[MACE-MPA-0+D3(BJ) (machine-learned potential)] Cs2AgAuI3Cl3 [Fmm2] (remark: doubtful: the cell and its end members may not have kept one structure): mixing energy relative to Cs2Au2I3Cl3 and Cs2Ag2I3Cl3 in the Fmm2 structure = 5.899 meV atom⁻¹